| Compound | Space group | Theory | Result |
|---|---|---|---|
| trigonal LiMgAlF6 | P321, trigonal | r2SCAN meta-GGA | electric field gradient (EFG) Vzz at lithium nuclei -0.04 ×10²¹ V/m²; EFG asymmetry (Li) 0.27; absolute value of eQV_zz/h at the lithium nucleus 0.039 MHz; position of the highest-frequency peak in the lithium NQR spectrum 0.020 MHz; electric field gradient (EFG) Vzz at magnesium nuclei -0.21 ×10²¹ V/m²; EFG asymmetry (Mg) 0.95 |
| orthorhombic CuZnSnO4 | Imma, orthorhombic | r2SCAN+U | absolute value of eQV_zz/h at the zinc nucleus 1.32 MHz; position of the highest-frequency peak in the zinc NQR spectrum 0.374 MHz; electric field gradient (EFG) Vzz at tin nuclei -4.16 ×10²¹ V/m²; EFG asymmetry (Sn) 0.63 |
| Pd8Bi2P | Immm | r2SCAN meta-GGA | Pd 4d orbital occupancy per atom 9.3; band center ε_4d − EF of occupied Pd states -2.94 eV; Bi 6s orbital occupancy per atom 1.7; band center ε_6s − EF of occupied Bi states -11.50 eV; Bi 6p orbital occupancy per atom 3.2; band center ε_6p − EF of occupied Bi states -4.14 eV |
| monoclinic RbHgSiTe3 | C2/m, monoclinic | r2SCAN+rVV10 | Rb 4p orbital occupancy per atom 6.0; centroid of the occupied Rb 4p PDOS (E_VBM = 0) -11.33 eV; Hg 5d orbital occupancy per atom 9.9; centroid of the occupied Hg 5d PDOS (E_VBM = 0) -7.11 eV; Si 3p orbital occupancy per atom 2.6; Te 5s orbital occupancy per atom 1.8 |